First-principles data

hcp Zn [P63/mmc], (0001) surface, 14.8 Å film by PBE -> surface energy 0.36 J/m2 [experimental value: surface energy = 0.575 J/m² (hcp, single crystal, (0001) face, cleavage)]
FeO (101) surface [P42/mmc, tetragonal], film thickness 9.7 Å by SevenNet-l3i5 (machine-learned potential) (remark: not the ground state) -> surface energy 0.81 J/m2
Zr2N [P42/mnm], (001) surface, 8.2 Å film by MACE-MPA-0 (machine-learned potential) -> surface energy 2.09 J/m2
marcasite-type As2Ru (100) surface [Pnnm, orthorhombic], film thickness 8.2 Å by PBE -> surface energy 1.94 J/m2
IrRu2 (100) surface [Immm, orthorhombic], film thickness 5.4 Å by RPBE (remark: doubtful: it includes the strain energy of another functional's geometry) -> surface energy 2.89 J/m2
β-N4Si3 (0001) surface, film thickness 5.8 Å by PBE (remark: doubtful: it includes the strain energy of another functional's geometry) -> surface energy 2.59 J/m2 [experimental value: N4Si3 (phase not stated): mean surface energy = 1.8 J/m² (clean powder surface)]
MnAu2 [I4/mmm], (001) surface, 4.3 Å film by PBEsol -> surface energy 1.44 J/m2
Ag [Fm-3m], (111) surface, 21.5 Å film by PET-OMat-S (machine-learned potential) -> surface energy 0.69 J/m2 [experimental value: Ag (Fm-3m): mean surface energy = 1.1 J/m² (at the melting point)]
In2Ga2AlSb5 [R3m], (11-20) surface, 4.5 Å film by BLYP (remark: doubtful: it includes the strain energy of another functional's geometry) -> surface energy 0.21 J/m2
CoNi2Si6 (100) surface [Immm, orthorhombic], film thickness 7.6 Å by r2SCAN (remark: doubtful: it includes the strain energy of another functional's geometry) -> surface energy 1.60 J/m2
WMo3 [Cmmm], (010) surface, 6.7 Å film by PW91 (remark: doubtful: it includes the strain energy of another functional's geometry) -> surface energy 2.99 J/m2
tetragonal rutile O2Sn (100) surface, film thickness 4.8 Å by LDA (remark: doubtful: it includes the strain energy of another functional's geometry) -> surface energy 1.62 J/m2
fluorite-type BaCl2 (111) surface, film thickness 12.8 Å by PBE -> surface energy 0.17 J/m2
L12 Au3Ni (111) surface, film thickness 4.6 Å by PET-OMAD-S (machine-learned potential) -> surface energy 1.15 J/m2
KYS2 [R-3m], (11-20) surface, 8.1 Å film by r2SCAN -> surface energy 0.74 J/m2
L12 Cu3Pd (111) surface, film thickness 6.4 Å by LDA (remark: doubtful: it includes the strain energy of another functional's geometry) -> surface energy 1.93 J/m2